With r²SCAN, we obtain for Zr3Ni2Zn (P4/mmm) a formation energy from the elements of -0.30 eV per atom.